First-principles data

When SrBiO2Cl (space group Cmcm) is calculated with G0W0 from r2SCAN (with r2SCAN's spin-orbit coupling added), the calculated direct bandgap Eg,dir (G0W0 with SOC) is 5.02 eV and the calculated Eg,dir − Eg (G0W0+SOC) is 0.06 eV.
We ran G0W0 from r2SCAN (with r2SCAN's spin-orbit coupling added) on Hg2ZnS3 (space group Cmc21) and found that its calculated direct bandgap Eg,dir (G0W0 with SOC) is 1.25 eV and its calculated Eg,dir − Eg (G0W0+SOC) is 0.00 eV.
We ran G0W0 from r2SCAN (with r2SCAN's spin-orbit coupling added) on AlGeO2(AsO4) (space group P1) and found that its calculated direct bandgap Eg,dir (G0W0 with SOC) is 7.05 eV and its calculated Eg,dir − Eg (G0W0+SOC) is 0.16 eV.
We ran G0W0 from r2SCAN (with r2SCAN's spin-orbit coupling added) on HfGeO4 (space group I41/amd) and found that its calculated direct bandgap Eg,dir (G0W0 with SOC) is 6.95 eV and its calculated Eg,dir − Eg (G0W0+SOC) is 0.00 eV.
When AgZn2AlTe4 (space group I-42m) is calculated with G0W0 from r2SCAN (with r2SCAN's spin-orbit coupling added), the calculated direct bandgap Eg,dir (G0W0 with SOC) is 2.12 eV and the calculated Eg,dir − Eg (G0W0+SOC) is 0.00 eV.
We ran G0W0 from r2SCAN on BeSiN2 (space group P212121) and found that its calculated direct bandgap Eg,dir (G0W0 with SOC) is 8.12 eV and its calculated Eg,dir − Eg (G0W0+SOC) is 0.26 eV.
We ran G0W0 from r2SCAN (with r2SCAN's spin-orbit coupling added) on Ag2MgSn3Se2S6 (space group R-3m) and found that its calculated direct bandgap Eg,dir (G0W0 with SOC) is 1.36 eV and its calculated Eg,dir − Eg (G0W0+SOC) is 0.08 eV.
We ran G0W0 from r2SCAN (with r2SCAN's spin-orbit coupling added) on NbO2 (space group Pna21) and found that its calculated direct bandgap Eg,dir (G0W0 with SOC) is 1.19 eV and its calculated Eg,dir − Eg (G0W0+SOC) is 0.09 eV.
When LaScCCl2 (space group P21/m) is calculated with G0W0 from r2SCAN (with r2SCAN's spin-orbit coupling added), the calculated direct bandgap Eg,dir (G0W0 with SOC) is 1.80 eV and the calculated Eg,dir − Eg (G0W0+SOC) is 0.02 eV.
When ScWN3 (space group R3c) is calculated with G0W0 from r2SCAN (with r2SCAN's spin-orbit coupling added), the calculated direct bandgap Eg,dir (G0W0 with SOC) is 2.23 eV and the calculated Eg,dir − Eg (G0W0+SOC) is 0.03 eV.
When HfGe4O10 (space group Pbcn) is calculated with G0W0 from r2SCAN (with r2SCAN's spin-orbit coupling added), the calculated direct bandgap Eg,dir (G0W0 with SOC) is 4.80 eV and the calculated Eg,dir − Eg (G0W0+SOC) is 0.00 eV.
When Ca3Be2As2S2 (space group R-3m) is calculated with G0W0 from r2SCAN (with r2SCAN's spin-orbit coupling added), the calculated direct bandgap Eg,dir (G0W0 with SOC) is 3.26 eV and the calculated Eg,dir − Eg (G0W0+SOC) is 1.23 eV.
When tetragonal Ba2YTaO6 is calculated with G0W0 from r2SCAN (with r2SCAN's spin-orbit coupling added), the calculated direct bandgap Eg,dir (G0W0 with SOC) is 5.56 eV and the calculated Eg,dir − Eg (G0W0+SOC) is 0.04 eV.
We ran G0W0 from r2SCAN (with r2SCAN's spin-orbit coupling added) on BiIn2O3F3 (space group Pbcm) and found that its calculated direct bandgap Eg,dir (G0W0 with SOC) is 4.12 eV and its calculated Eg,dir − Eg (G0W0+SOC) is 0.00 eV.
We ran G0W0 from r2SCAN (with r2SCAN's spin-orbit coupling added) on BiAsO4 (space group P21/m) and found that its calculated direct bandgap Eg,dir (G0W0 with SOC) is 5.47 eV and its calculated Eg,dir − Eg (G0W0+SOC) is 0.08 eV.
We ran G0W0 from r2SCAN (with r2SCAN's spin-orbit coupling added) on Mg4ZnSe5 (space group R3m) and found that its calculated direct bandgap Eg,dir (G0W0 with SOC) is 3.52 eV and its calculated Eg,dir − Eg (G0W0+SOC) is 0.00 eV.